Computed values

Sr2Ag2SeTeF2 in Cm by r2SCAN+D3(BJ)-ATM+SOC (remark: doubtful: it includes the strain energy of another functional's geometry) → energy relative to the P4mm order 3.317 meV/atom